Calculated properties

According to DFT-r2SCAN, Ba4Ag5Au2 (P2/m) has a DOS(E$_{F}$) of 0.24 per eV per atom.

According to DFT-r2SCAN, Mn$_{5}$B$_{6}$ (Cmmm, orthorhombic) has a DOS(E$_{F}$) of 0.29 per eV per atom.

According to DFT-r2SCAN, NiPdAuZn (F$\bar{4}$3m, cubic) has a DOS(E$_{F}$) of 0.51 per eV per atom.

At the DFT-r2SCAN level, MgIrPdGa (Pmmm, orthorhombic) shows a DOS(E$_{F}$) of 0.28 per eV per atom.

At the r2SCAN+rVV10 level, Y4SiTe2S (P2/m) shows a DOS(E$_{F}$) of 0.36 per eV per atom.

According to DFT-r2SCAN, ZrVSn (P4/nmm) has a DOS(E$_{F}$) of 0.50 per eV per atom.

According to DFT-r2SCAN, Mg$_{8}$CuAg$_{2}$ (C2/m, monoclinic) has a DOS(E$_{F}$) of 0.30 per eV per atom.

At the DFT-r2SCAN level, La2Rh3IrGa4 (P-4m2) shows a DOS(E$_{F}$) of 0.43 per eV per atom.

At the DFT-r2SCAN level, MgNiZn$_{11}$ (C2/m, monoclinic) shows a DOS(E$_{F}$) of 0.32 per eV per atom.

At the DFT-r2SCAN level, SrMg$_{2}$In$_{4}$Al (R$\bar{3}$m, rhombohedral) shows a DOS(E$_{F}$) of 0.40 per eV per atom.

According to DFT-r2SCAN, Ag$_{2}$Au$_{8}$Al (C2/m, monoclinic) has a DOS(E$_{F}$) of 0.27 per eV per atom.

At the DFT-r2SCAN level, Zr$_{3}$Ti$_{3}$N (Fd$\bar{3}$m, cubic) shows a DOS(E$_{F}$) of 0.77 per eV per atom.